Calculated properties

rhombohedral La6IrCoPt2 [R3, No. 146] by HISS => electronic DOS in a window of about ±0.4 eV centered on the Fermi energy 0.607 states/eV per atom
tetragonal YTi2Rh2 [I4/mmm, No. 139], neutral Y vacancy, 25-atom supercell by HSE06 => electronic DOS in a window of about ±0.4 eV centered on the Fermi energy 0.675 states/eV per atom
cubic HfFeCo4 [F-43m, No. 216], Al-on-Co substitution, substitution level 1/16 by r²SCAN => electronic DOS in a window of about ±0.4 eV centered on the Fermi energy 0.896 states/eV per atom, near-E_F spin polarization -54.09 %, total magnetic moment per cell 33.1 μ_B, largest on-site spin moment 3.094 μ_B
hexagonal Pt5Al [P-62m, No. 189], neutral H at an interstitial site, 36-atom supercell by LDA => electronic DOS in a window of about ±0.4 eV centered on the Fermi energy 0.892 states/eV per atom
orthorhombic HfPd6Zn5 [Cmmm, No. 65] by PBEsol => electronic DOS in a window of about ±0.4 eV centered on the Fermi energy 0.317 states/eV per atom
tetragonal CeRu2P2 [I4/mmm, No. 139], neutral Ce vacancy, 25-atom supercell by HSE12s => electronic DOS in a window of about ±0.4 eV centered on the Fermi energy 0.292 states/eV per atom, near-E_F spin polarization -0.49 %, total magnetic moment per cell 3.816 μ_B, largest on-site spin moment 0.978 μ_B
Ni3Al2 [Fdd2] by HSE06 => electronic DOS in a window of about ±0.4 eV centered on the Fermi energy 0.358 states/eV per atom
Mg4Pd3 [R-3], neutral Pd-on-Mg antisite (next to 7 Mg and 7 Pd), 28-atom cell by SOGGA => electronic DOS in a window of about ±0.4 eV centered on the Fermi energy 0.398 states/eV per atom
cubic CrRh3 [Pm-3m, No. 221], Pt-on-Rh substitution, x_Pt = 4.17% by OFR2 => electronic DOS in a window of about ±0.4 eV centered on the Fermi energy 1.059 states/eV per atom, near-E_F spin polarization 26.90 %, total magnetic moment per cell 12.19 μ_B, largest on-site spin moment 2.346 μ_B
infinite-layer SrCuO2 [P4/mmm] by PBEsol => electronic DOS in a window of about ±0.4 eV centered on the Fermi energy 0.213 states/eV per atom
L12 TaIr3 [Pm-3m, No. 221] by r2SCAN+rVV10 => electronic DOS in a window of about ±0.4 eV centered on the Fermi energy 0.355 states/eV per atom
rock-salt HfN [Fm-3m], Sb substituting for Hf, 1 in 27 by vdW-DF-C09 => electronic DOS in a window of about ±0.4 eV centered on the Fermi energy 0.284 states/eV per atom